Simulation summary

CdSSnTe (#31) by DFT (LDA) (remark: doubtful: it includes the strain energy of another functional's geometry) → formation energy -0.3 eV per atom
CMoSnZr (#25) by DFT-PBE → volume 20 Å³ per atom
Hg4CoO5 (mercury cobalt oxide) (#12) by PBE+U → largest spin moment on one atom 2.740 μB
In6As5Sb (P3m1), -1.5% biaxial strain in the (11-20) plane by PET-OMat-S (machine-learned potential) → volume 30 Å³ per atom